First-principles data

MgIr2Be2 [P4/mbm]
functional: the Boltzmann equation for a metal (r2SCAN, scaled by Ziman's formula, with PBEsol's spin-orbit correction)
ρ_ph(77 K) from Ziman's formula (r2SCAN, with any SOC correction): 8.59 μΩ·cm